Computed values

Q: What does r²SCAN+rVV10 give for a film of hexagonal CuScO2(10-10) on cubic BP(110)?
A: The work of separation is 1.12 J m⁻², the minimum interfacial distance is 1.43 Å and the interface dipole (ID) is -1.25 eV.

Task: estimate the r²SCAN+rVV10 result for Re(0001) deposited on polar orthorhombic hafnia-type ZrO2(210).
Answer: metal–substrate distance 2.01 Å

Task: estimate the r²SCAN+rVV10 result for Cu(111) on TaN-ended Ta2N(−12−11) (ε-Fe2N structure).
Answer: work of separation 3.39 J m⁻², metal–substrate work of adhesion Wa (not exceeding 2σ_metal) 3.39 J m⁻², equilibrium contact angle 34 deg and metal–substrate distance 2.12 Å

Q: What does r²SCAN+rVV10 with HSE06 band edges give for tetragonal CuGaS2(110) covered by monoclinic As2Te3(001)?
A: The valence band offset (As2Te3 relative to CuGaS2) is 0.56 eV and the conduction band offset (As2Te3 relative to CuGaS2) is -0.96 eV.

Q: What does r²SCAN+rVV10 with HSE06 band edges give for orthorhombic GeS(001) covered by PbFCl-type CaHBr(001)?
A: The valence band offset (CaHBr relative to GeS) is -2.31 eV and the conduction band offset (CaHBr relative to GeS) is 1.15 eV.

Q: What does r²SCAN+rVV10 give for P4/nmm BiOCl(001) on Im-3m Ta(110) (remark: this method missed its lab check)?
A: The film's static dielectric constant along the surface normal is 11.8.

Q: What does r²SCAN+rVV10 give for CuZn(110) deposited on PdSi(011)?
A: The work of separation is 2.31 J m⁻², the metal–substrate work of adhesion Wa (not exceeding 2σ_metal) is 2.31 J m⁻², the equilibrium contact angle is 65 deg and the metal–substrate distance is 1.81 Å.

Q: What does r²SCAN with hybrid band edges give for the a-Al2O3/InAs insulator-semiconductor interface (remark: a learned potential made the glass; this method failed its lab check)?
A: The conduction-edge offset (Al2O3 relative to InAs) is 3.353 eV and the valence-edge offset (barrier for holes) is 3.661 eV.

Q: What does r²SCAN+rVV10 give for a film of orthorhombic RuB2(110) on D03 Fe3Al(100)?
A: The work of separation is 4.18 J m⁻², the minimum interfacial distance is 2.02 Å and the junction contact potential is 1.35 eV.

Task: estimate the r²SCAN+rVV10 result for a film of fcc Pt(100) on monoclinic MgMoO4(110) (remark: this method failed a lab check: work of separation).
Answer: work of separation 0.77 J m⁻²

Q: What does r²SCAN+rVV10 give for a film of monoclinic Nb6C5(11-1) on 4H SiC(10-10)?
A: The minimum interfacial distance is 1.98 Å and the interface dipole (ID) is -1.12 eV.

Task: estimate the r²SCAN+rVV10 with HSE06 band edges result for a cubic TiIr3(100)/cubic GaSb(100) Schottky contact (remark: this method failed a lab check: a barrier's change between two metals on one substrate).
Answer: n-type SBH 0.71 eV and p-type SBH -0.09 eV

Task: estimate the DFT-r2SCAN result for the Er/InP(110) interface.
Answer: interface energy -3.34 J m⁻²

Task: estimate the r²SCAN+rVV10 result for a film of hexagonal C(0001) on β-MoTe2(001).
Answer: work of separation 0.32 J m⁻², minimum interfacial distance 3.54 Å and junction contact potential -0.47 eV

Task: estimate the r²SCAN with HSE06 band edges result for the ErSi/β-Ga2O3(100) interface (remark: this method failed its lab check; 4f levels left out).
Answer: n-type SBH 0.11 eV and p-type SBH 4.08 eV

Q: What does r²SCAN+rVV10 give for Fm-3m YSb(100) on P3121 B2O3(01-11) (remark: this method failed a lab check: work of separation)?
A: The work of separation is 0.56 J m⁻².

Task: estimate the r²SCAN+rVV10 result for a film of tetragonal ZrSiS(001) on cubic Si(100) (remark: this method failed a lab check: work of separation).
Answer: work of separation 0.78 J m⁻²

Q: What does r²SCAN+rVV10 with HSE06 band edges give for I-42d AgInTe2(110) on I-42d CuInTe2(110)?
A: The valence band offset (AgInTe2 relative to CuInTe2) is -0.12 eV and the conduction band offset (AgInTe2 relative to CuInTe2) is -0.15 eV.

Q: What does HSE06+SOC give for In0.4375Ga0.5625Sb/In0.75Ga0.25As0.25Sb0.75 on In0.4375Ga0.5625Sb(001)?
A: The conduction band offset (In0.75Ga0.25As0.25Sb0.75 relative to In0.4375Ga0.5625Sb) is -0.223 eV, the valence band offset (In0.4375Ga0.5625Sb relative to In0.75Ga0.25As0.25Sb0.75) is 0.064 eV, the calculated bandgap of In0.4375Ga0.5625Sb is 0.236 eV and the calculated bandgap of In0.75Ga0.25As0.25Sb0.75 is 0.078 eV.

Q: What does r²SCAN+rVV10 with HSE06 band edges give for P-3m1 PtSe2(0001) on Fm-3m BaF2(111) (remark: this method failed a lab check: a barrier's change between two metals on one substrate)?
A: The n-type SBH is 4.59 eV and the p-type SBH is 4.24 eV.

Task: estimate the DFT-r2SCAN result for LaPd5 on Si(110).
Answer: interface energy -0.99 J m⁻²

Q: What does r²SCAN+rVV10 give for a film of trigonal Ta2C(01-11) on δ-Ni2Si(100)?
A: The work of separation is 3.99 J m⁻², the minimum interfacial distance is 1.83 Å and the junction contact potential is -0.02 eV.

Task: estimate the r²SCAN+rVV10 with HSE06 band edges result for rhombohedral SnSb2Te4(0001) covered by cubic Mg2Sn(111).
Answer: valence band offset (Mg2Sn relative to SnSb2Te4) 0.63 eV and conduction band offset (Mg2Sn relative to SnSb2Te4) 0.45 eV

Q: What does r²SCAN+rVV10 give for a film of rhombohedral KHoS2(10-11) on tetragonal AgAlS2(110)?
A: The work of separation is 0.70 J m⁻², the minimum interfacial distance is 2.23 Å and the interface dipole (ID) is -2.10 eV.

Task: estimate the r²SCAN+rVV10 result for Fd-3m C(110) on P63mc AlN(11-20).
Answer: minimum interfacial distance 1.46 Å

Task: estimate the r²SCAN+rVV10 result for a film of orthorhombic NbB(001) on trigonal GaPO4(0001).
Answer: minimum interfacial distance 2.02 Å

Q: What does r²SCAN+rVV10 give for Pd(001) deposited on C49-type TiSi2(111) (remark: this method failed its lab check)?
A: The work of separation is 4.23 J m⁻², the metal–substrate work of adhesion Wa (not exceeding 2σ_metal) is 4.20 J m⁻² and the equilibrium contact angle is 0 deg.

Task: estimate the r²SCAN+rVV10 result for Pd(111) deposited on Si-terminated La2SiO5(010) (remark: this method failed a lab check: a work of adhesion's change between two substrates).
Answer: work of separation 0.99 J m⁻², metal–substrate work of adhesion Wa (not exceeding 2σ_metal) 0.99 J m⁻² and equilibrium contact angle 118 deg

Task: estimate the r²SCAN+rVV10 with HSE06 band edges result for Be(0001) deposited on WO3(−101).
Answer: n-type SBH -0.07 eV

Q: What does r²SCAN+rVV10 give for a film of B2 HoRh(100) on cubic AlSb(110) (remark: this method failed a lab check: work of separation)?
A: The work of separation is 2.99 J m⁻².

Q: What does r²SCAN+rVV10 with HSE06 band edges give for tetragonal PbTiO3(210) covered by tetragonal K2HgO2(001)?
A: The valence band offset (K2HgO2 relative to PbTiO3) is -1.08 eV and the conduction band offset (K2HgO2 relative to PbTiO3) is -0.66 eV.

Q: What does r²SCAN+rVV10 give for a film of cubic SrTiO3(100) (distorted by relaxation) on orthorhombic perovskite SrRuO3(010) (remark: an idealized interface; this method failed its lab check)?
A: The frozen-ion A/C of the interface is -0.1 m²/F and the additional equivalent oxide thickness (EOT) with clamped ions is 0.0 Å.